Calculated properties

second TS along the Si-N cleavage path for the reaction of NH3 with the silicon nitride model cluster Si(OH)3-NHSiH3 (solvent: water), 3 further explicit waters, etchant at 1 mol/L, associative path; at this point: H transfer by B3LYP-D4/C-PCM => Si–N distance to the leaving group 1.889 angstrom, absolute value of the imaginary frequency 940 cm^-1
the first intermediate in the aqueous cleavage of the Si-N bond of Si(NH2)3-N(SiH3)2 (a cluster model of silicon nitride) by water, 3 further explicit waters, in pure water, associative path; at this point: adduct by B3LYP-D4/C-PCM => Si–N distance to the leaving group 1.776 angstrom, length of the new Si-O bond 1.745 angstrom, angle between the newly bound group and the leaving group at the reaction center 99 °
fourth intermediate in the aqueous cleavage of the Si-N bond of Si(NHSiH3)2(OH)-NHSiH3 (a cluster model of silicon nitride) by HF with H3PO4, 3 further explicit waters, etchant at 1 mol/L, its parts already together, associative path; at this point: adduct by B3LYP-D4/C-PCM => Si–N distance to the leaving group 1.793 angstrom, length of the new Si-F bond 1.724 angstrom, angle between the newly bound group and the leaving group at the reaction center 90 °
the third transition state in the aqueous cleavage of the Si-N bond of Si(NH2)3-NH2 (a cluster model of silicon nitride) by water (helped by H2PO4⁻), 3 further explicit waters, etchant at 1 mol/L, associative path; at this point: Si-O forms by B3LYP-D4/C-PCM => Si–N distance to the leaving group 1.972 angstrom, absolute value of the imaginary frequency 116 cm^-1, forming Si–O bond distance 2.261 angstrom, ∠(incoming group···central atom–leaving group) 84 °
first intermediate in the aqueous cleavage of the Si-N bond of Si(NH2)3-NHSiF3 (a cluster model of silicon nitride) by HF with H3O⁺, 3 further explicit waters, etchant at 1 mol/L, its parts already together, associative path; at this point: adduct by B3LYP-D4/C-PCM => Si–N distance to the leaving group 1.738 angstrom, length of the new Si-O bond 1.821 angstrom, angle between the newly bound group and the leaving group at the reaction center 90 °
the first intermediate in the aqueous cleavage of the Si-N bond of Si(NH2)3-NHSiF3 (a cluster model of silicon nitride) by water, 3 further explicit waters, in pure water, associative path; at this point: adduct by B3LYP-D4/C-PCM => Si–N distance to the leaving group 1.749 angstrom, length of the new Si-O bond 2.006 angstrom, angle between the newly bound group and the leaving group at the reaction center 88 °
transition state 3 for aqueous-phase rupture of the Si–N bond by H2PO4⁻ in a SiF3-NHSiH3 cluster representing silicon nitride, 3 further explicit waters, etchant at 1 mol/L, associative path; at this point: Si-O forms and H transfer by B3LYP-D4/C-PCM => Si–N distance to the leaving group 1.935 angstrom, absolute value of the imaginary frequency 86 cm^-1, forming Si–O bond distance 3.011 angstrom, ∠(incoming group···central atom–leaving group) 92 °
the second intermediate in the aqueous cleavage of the Si-N bond of Si(CH3)(NH2)2-NHSiH3 (a cluster model of SiCN) by HF, 3 further explicit waters, etchant at 1 mol/L, associative path; at this point: adduct by B3LYP-D4/C-PCM => Si–N distance to the leaving group 1.746 angstrom, length of the new Si-O bond 1.786 angstrom, angle between the newly bound group and the leaving group at the reaction center 92 °
the fourth transition state in the aqueous cleavage of the Si-N bond of Si(NH2)3-NH2 (a cluster model of silicon nitride) by HF with acetic acid, 3 further explicit waters, etchant at 1 mol/L, its parts already together, associative path; at this point: H transfer by B3LYP-D4/C-PCM => Si–N distance to the leaving group 1.960 angstrom, absolute value of the imaginary frequency 606 cm^-1
transition state of the gas-phase reaction Zr(N(CH3)2)4 + cyclo[CH2SiH2CH2SiH2] → Zr(CH2SiH2CH2SiH2N(CH3)2)(N(CH3)2)3, singlet path; second reactant: a molecular model of a carbosilane ring of two Si; surface modeled: a low-k organosilicate by ωB97X-D3(BJ) (remark: another of the model's groups binds in the highest saddle, which may lie too low) => forming Si–N bond length 1.89 angstrom, Mayer bond order (MBO) of the Si–N bond being formed 0.73
the second transition state in the aqueous cleavage of the Si-N bond of Si(NH2)2F-NHSiH3 (a cluster model of silicon nitride) by acid hydrolysis with H3O⁺, 6 further explicit waters, etchant at 1 mol/L, associative path; at this point: 2 H transfers by B3LYP-D4/C-PCM => Si–N distance to the leaving group 1.726 angstrom, absolute value of the imaginary frequency 548 cm^-1
second intermediate in the aqueous cleavage of the Si-N bond of Si(NH2)2(OH)-NH2 (a cluster model of silicon nitride) by F⁻, 3 further explicit waters, etchant at 1 mol/L, associative path; at this point: adduct by B3LYP-D4/C-PCM => Si–N distance to the leaving group 2.043 angstrom, length of the new Si-F bond 1.723 angstrom, angle between the newly bound group and the leaving group at the reaction center 176 °
gas-phase reaction SiH3N(CH3)2 + HCl → SiH3Cl + HN(CH3)2 by ωB97X-D3(BJ) => length of the reacting Si–N bond in the first reactant 1.72 angstrom, MBO(Si–N) for the reacting bond in the first reactant 1.11, Hirshfeld atomic charge on silicon in reactant 1 0.34 e, H–Cl bond length (reacting bond, second reactant) 1.28 angstrom, Mayer bond order of the reacting H-Cl bond in the second reactant 0.99
fifth transition state in the aqueous cleavage of the Si-N bond of Si(NH2)F2-NHSiH3 (a cluster model of silicon nitride) by HF with H3O⁺, 3 further explicit waters, etchant at 1 mol/L, its parts already together, associative path; at this point: Si-N breaks by B3LYP-D4/C-PCM => Si–N distance to the leaving group 3.135 angstrom, absolute value of the imaginary frequency 109 cm^-1
second intermediate in the aqueous cleavage of the Si-N bond of Si(NH2)2(OH)-NHSiH3 (a cluster model of silicon nitride) by HF with acetic acid, 3 further explicit waters, etchant at 1 mol/L, its parts already together, associative path; at this point: adduct by B3LYP-D4/C-PCM => Si–N distance to the leaving group 1.717 angstrom, length of the new Si-F bond 1.650 angstrom, angle between the newly bound group and the leaving group at the reaction center 121 °
first transition state in the aqueous cleavage of the Si-N bond of SiH(NH2)2-NHSiH3 (a cluster model of hydrogen-rich nitride or polysilazane) by HF, 3 further explicit waters, etchant at 1 mol/L, associative path; at this point: Si-F forms by B3LYP-D4/C-PCM => Si–N distance to the leaving group 1.705 angstrom, absolute value of the imaginary frequency 78 cm^-1, forming Si–F bond distance 2.739 angstrom, ∠(incoming group···central atom–leaving group) 75 °
third transition state in the aqueous cleavage of the Si-N bond of SiF3-NHSiH3 (a cluster model of silicon nitride) by HF with acetic acid, 3 further explicit waters, etchant at 1 mol/L, its parts already together, associative path; at this point: Si-O forms by B3LYP-D4/C-PCM => Si–N distance to the leaving group 1.919 angstrom, absolute value of the imaginary frequency 37 cm^-1, forming Si–O bond distance 3.350 angstrom, ∠(incoming group···central atom–leaving group) 83 °
seventh transition state in the aqueous cleavage of the Si-N bond of Si(NH2)3-NHSiH3 (a cluster model of silicon nitride) by H2SO4, 3 further explicit waters, etchant at 1 mol/L, its parts already together, associative path; at this point: Si-N breaks by B3LYP-D4/C-PCM => Si–N distance to the leaving group 2.632 angstrom, absolute value of the imaginary frequency 106 cm^-1
second intermediate in the aqueous cleavage of the Si-N bond of Si(NH2)F2-NHSiH3 (a cluster model of silicon nitride) by water, 3 further explicit waters, in pure water, associative path; at this point: adduct by B3LYP-D4/C-PCM => Si–N distance to the leaving group 1.731 angstrom, length of the new Si-O bond 1.715 angstrom, angle between the newly bound group and the leaving group at the reaction center 119 °
sixth transition state in the aqueous cleavage of the Si-N bond of Si(OSiH3)(NH2)2-NHSiH3 (a cluster model of silicon oxynitride) by acid hydrolysis with H3O⁺, 3 further explicit waters, etchant at 1 mol/L, associative path; at this point: Si-N breaks by B3LYP-D4/C-PCM => Si–N distance to the leaving group 2.601 angstrom, absolute value of the imaginary frequency 105 cm^-1
first transition state in the aqueous cleavage of the Si-N bond of Si(OH)3-NH2 (a cluster model of silicon nitride) by two HF, 3 further explicit waters, etchant at 1 mol/L, its parts already together, associative path; at this point: Si-F forms and H transfer by B3LYP-D4/C-PCM => Si–N distance to the leaving group 1.869 angstrom, absolute value of the imaginary frequency 186 cm^-1, forming Si–F bond distance 2.312 angstrom, ∠(incoming group···central atom–leaving group) 172 °
first intermediate in the aqueous cleavage of the Si-N bond of Si(NH2)3-NH2 (a cluster model of silicon nitride) by HF2⁻ with NH4⁺, 3 further explicit waters, etchant at 1 mol/L, its parts already together, associative path; at this point: adduct by B3LYP-D4/C-PCM => Si–N distance to the leaving group 1.755 angstrom, length of the new Si-F bond 1.720 angstrom, angle between the newly bound group and the leaving group at the reaction center 92 °
transition state of the gas-phase reaction Si(CH3)3(NHSi(CH3)3) + cyclo[OSiH2OSiH2] → Si(CH3)3(NHSiH2OSiH2OSi(CH3)3), singlet path; second reactant: a molecular model of a siloxane ring of two Si; surface modeled: silica by ωB97X-D3(BJ) => forming Si–N bond length 1.85 angstrom, Mayer bond order (MBO) of the Si–N bond being formed 0.80
gaseous Si(NEtMe)(OMe)2⁺, singlet, cation of: (ethylmethylamido)dimethoxosilicon by ωB97X-D3(BJ) => d(Si–N) 1.637 angstrom, Si(center)–O(ligand) distance 1.566 angstrom, narrowest N–Si–O angle 118 °, largest N–Si–O bond angle 125 °, θ_O-Si-O 117 °